Calculated properties

## amorphous HfO2 with 6.7 F per nm², reaction F* + BuSH → SBu* + HF (BuSH = butanethiol), 1.19 nm² cell, gas at 10 Pa
transition-state theory on optB88-vdW//r²SCAN+rVV10 results
remark: r2SCAN+rVV10 missed its lab check on sticking probabilities; includes a rearrangement of the surface; one patch of a glass that a learned potential made; the slab has a lower form
Arrhenius activation energy of the reaction from the adsorbed state (250 °C): 1.58 eV
log10 of the rate constant of the reaction from the adsorbed state in s⁻¹ (250 °C): -2.5

## Cu (111), bare, reaction Hf(NEtMe)4 → C12H31HfN4* + H* (by C-H scission; Hf(NEtMe)4 = tetrakis(ethylmethylamido)hafnium) at a full inhibitor layer of 3-hexyne (bound by hexyne → C6H9* + ½ H2; 2.7 per nm²), less one molecule per cell,, surface cell area 1.48 nm², p = 10 Pa
transition-state theory on rev-vdW-DF2//r²SCAN+rVV10 results
remark: not checked against measurements; the inhibitors move aside, over an unknown barrier; with estimated vibrations
Arrhenius activation energy of the reaction from the adsorbed state (250 °C): 1.12 eV
log10 of the rate constant of the reaction from the adsorbed state in s⁻¹ (250 °C): 1.6
log10 of the reaction probability per collision (250 °C): -11.1

## amorphous Si3N4, surface groups: 4.3 NH2/nm² + 4.3 NH/nm², reaction N-H* + Ru(EtCp)2 → N-Ru(EtCp)* + EtCpH (Ru(EtCp)2 = bis(ethylcyclopentadienyl)ruthenium) at a full inhibitor layer of butanoic acid (bound by nPrCOOH + NH2* → C4H7O2* + NH3; 4.3 per nm²), surface cell area 1.16 nm², p = 10 Pa
transition-state theory on r²SCAN+rVV10 results
remark: not checked against measurements; from a constrained structure, not a true saddle; its edge-sharing tetrahedra may be unusually reactive; one patch of a glass that a learned potential made; the slab has a lower form; with estimated vibrations
Arrhenius activation energy of the reaction from the adsorbed state (250 °C): 6.13 eV
log10 of the prefactor of the reaction from the adsorbed state in s⁻¹ (250 °C): 12.9
log10 of the rate constant of the reaction from the adsorbed state in s⁻¹ (250 °C): -46.2
log10 of the reaction probability per collision (250 °C): -57.4

## W (110), bare, reaction Ru(tmm)(CO)3 → C7H5O3Ru* + H* (by C-H scission; Ru(tmm)(CO)3 = tricarbonyl(trimethylenemethane)ruthenium) at a full inhibitor layer of trimethoxy(propyl)silane (bound by Si(nPr)(OMe)3 → SiC5H13O2* + CH2O* + ½ H2; 2.0 per nm²), less one molecule per cell,, surface cell area 1.48 nm², p = 10 Pa
transition-state theory on optB88-vdW//r²SCAN+rVV10 results
remark: not checked against measurements; the reference layer relaxed to a lower form; with estimated vibrations
Arrhenius activation energy of the reaction from the adsorbed state (250 °C): 0.25 eV
log10 of the rate constant of the reaction from the adsorbed state in s⁻¹ (250 °C): 10.7
log10 of the reverse rate constant in s⁻¹ (250 °C): 5.7
log10 of the reaction probability per collision (250 °C): 0.0

## Ru (0001), bare, reaction [C2H5O]* + Ru(dmbd)(CO)3 → [C2H5O]Ru(dmbd)(CO)2* + CO (Ru(dmbd)(CO)3 = tricarbonyl(2,3-dimethylbutadiene)ruthenium) at a full inhibitor layer of ethanol (bound by EtOH → C2H5O* + ½ H2; 5.7 per nm²), less one molecule per cell,, surface cell area 1.57 nm², p = 10 Pa
transition-state theory on r²SCAN+rVV10 results
remark: not checked against measurements; from a constrained structure, not a true saddle; the top may be a constrained point on the way into the layer; with estimated vibrations
Arrhenius activation energy of the reaction from the adsorbed state (250 °C): 1.05 eV
log10 of the prefactor of the reaction from the adsorbed state in s⁻¹ (250 °C): 12.1
log10 of the rate constant of the reaction from the adsorbed state in s⁻¹ (250 °C): 1.9
log10 of the reverse rate constant in s⁻¹ (250 °C): -9.2
log10 of the reaction probability per collision (250 °C): -13.4

## amorphous SiO2 surface with an OH density of 4.1 nm⁻², reaction [C2H3O2]* + Mo(PhEt)2 → [C2H3O2]Mo(PhEt)* + PhEt (Mo(PhEt)2 = bis(ethylbenzene)molybdenum) at a full inhibitor layer of acetic acid (bound by AcOH + OH* → C2H3O2* + H2O; 3.4 per nm²), less one molecule per cell,, surface cell area 1.45 nm², p = 10 Pa
transition-state theory on r²SCAN+rVV10 results
remark: not checked against measurements; a structure isn't fully relaxed; from a constrained structure, not a true saddle; one patch of a glass that a learned potential made; the constraint may raise the top; the products lie above the transition state; the slab has a lower form; with estimated vibrations
Arrhenius activation energy of the reaction from the adsorbed state (250 °C): 1.65 eV
log10 of the prefactor of the reaction from the adsorbed state in s⁻¹ (250 °C): 12.7
log10 of the rate constant of the reaction from the adsorbed state in s⁻¹ (250 °C): -3.2

## Mo (110), bare, reaction Ru(EtCp)2 → C14H17Ru* + H* (by C-H scission; Ru(EtCp)2 = bis(ethylcyclopentadienyl)ruthenium) at a full inhibitor layer of (dimethylamino)trimethylsilane (bound by SiMe3(NMe2) → SiC5H14N* + ½ H2; 2.0 per nm²), surface cell area 1.54 nm², p = 10 Pa
transition-state theory on rev-vdW-DF2//r²SCAN+rVV10 results
remark: not checked against measurements; the inhibitors move aside, over an unknown barrier; with estimated vibrations
Arrhenius activation energy of the reaction from the adsorbed state (250 °C): 1.13 eV
log10 of the rate constant of the reaction from the adsorbed state in s⁻¹ (250 °C): 2.0
log10 of the reverse rate constant in s⁻¹ (250 °C): 3.7
log10 of the reaction probability per collision (250 °C): -10.9

## amorphous Al2O3 surface with an OH density of 7.2 nm⁻², reaction O-H* + Ru(tmm)(CO)3 → O-Ru(CO)3(tmm·H)* (Ru(tmm)(CO)3 = tricarbonyl(trimethylenemethane)ruthenium) at a full inhibitor layer of (dimethylamino)trimethylsilane (bound by SiMe3(NMe2) + H* → SiC3H9* + C2H7N; 2.7 per nm²), surface cell area 1.11 nm², p = 10 Pa
transition-state theory on HSE06-D3(BJ)//r²SCAN+rVV10 results
remark: not checked against measurements; one patch of a glass that a learned potential made; the slab has a lower form; with estimated vibrations
Arrhenius activation energy of the reaction from the adsorbed state (250 °C): 2.79 eV
log10 of the rate constant of the reaction from the adsorbed state in s⁻¹ (250 °C): -14.9
log10 of the reverse rate constant in s⁻¹ (250 °C): 5.2
log10 of the forward rate per site in s⁻¹, ignoring the reverse reaction (250 °C): -22.7

## bare TiN(100) slab, reaction MoO2Cl2 → MoO2Cl* + Cl* at a full inhibitor layer of thiophene (bound by thiophene → C4H3S* + ½ H2; 3.9 per nm²), less one molecule per cell,, surface cell area 1.78 nm², p = 10 Pa
transition-state theory on optB88-vdW//r²SCAN+rVV10 results
remark: not checked against measurements; its electronic state is in doubt; the inhibitors move aside, over an unknown barrier; with estimated vibrations
Arrhenius activation energy of the reaction from the adsorbed state (400 °C): 0.81 eV
log10 of the rate constant of the reaction from the adsorbed state in s⁻¹ (400 °C): 7.1
log10 of the reverse rate constant in s⁻¹ (400 °C): 9.5
log10 of the forward rate per site in s⁻¹, ignoring the reverse reaction (400 °C): 4.2

## AlN(0001) with θ(NH2) = 0.75 and θ(NH3) = 0.25 per top-layer Al atom, reaction N-H* + MoO2Br2 → N-MoO2Br* + HBr, surface cell area 1.00 nm², p = 10 Pa
transition-state theory on optB88-vdW//r²SCAN+rVV10 results
remark: r2SCAN+rVV10 missed its lab check on sticking probabilities; includes a surface proton's move; the polar slab has an unscreened field
Arrhenius activation energy of the reaction from the adsorbed state (250 °C): 0.42 eV
log10 of the rate constant of the reaction from the adsorbed state in s⁻¹ (250 °C): 9.6

## bare Ge(100) slab with buckled Ge–Ge dimers in p(2×2) periodicity, reaction SiCl4 → SiCl3* + Cl*, surface cell area 1.28 nm², p = 10 Pa
transition-state theory on r²SCAN+rVV10 results
remark: this method missed its lab check on sticking probabilities; a lower path may exist; with estimated vibrations
Arrhenius activation energy of the reaction from the adsorbed state (250 °C): 0.48 eV
log10 of the prefactor of the reaction from the adsorbed state in s⁻¹ (250 °C): 13.0
log10 of the rate constant of the reaction from the adsorbed state in s⁻¹ (250 °C): 8.4
log10 of the reverse rate constant in s⁻¹ (250 °C): -3.7
log10 of the forward rate per site in s⁻¹, ignoring the reverse reaction (250 °C): 0.2

## amorphous MoO3, OH coverage 4.1 nm⁻² (native MoOx model), reaction O-H* + MoCl5 → O-MoCl4* + HCl at a full inhibitor layer of aniline (bound by aniline + OH* → C6H6N* + H2O; 2.7 per nm²), less one molecule per cell,, surface cell area 1.46 nm², p = 10 Pa
transition-state theory on optB88-vdW//r²SCAN+rVV10 results
remark: not checked against measurements; from a constrained structure, not a true saddle; one patch of a glass that a learned potential made; the constraint may raise the top; with estimated vibrations
Arrhenius activation energy of the reaction from the adsorbed state (400 °C): 1.07 eV
log10 of the rate constant of the reaction from the adsorbed state in s⁻¹ (400 °C): 5.2
log10 of the reverse rate constant in s⁻¹ (400 °C): 10.5
log10 of the reaction probability per collision (400 °C): 0.0

## hydroxylated m-ZrO2(-111) surface (4.5 bridging OH/nm²), reaction C4H9S* + H2 → BuSH + H* at a full inhibitor layer of butanethiol (bound by BuSH + OH* → C4H9S* + H2O; 3.0 per nm²), surface cell area 1.33 nm², p = 10 Pa
transition-state theory on optB88-vdW//r²SCAN+rVV10 results
remark: r2SCAN+rVV10 missed its lab check on layers' densities and losses; a higher saddle may lie on the way; the reference surface relaxed to a lower form; the surface rearranged as it relaxed
Arrhenius activation energy of the reaction from the adsorbed state (250 °C): 0.81 eV
log10 of the rate constant of the reaction from the adsorbed state in s⁻¹ (250 °C): 4.5
log10 of the reverse rate constant in s⁻¹ (250 °C): 12.4
log10 of the reaction probability per collision (250 °C): -16.4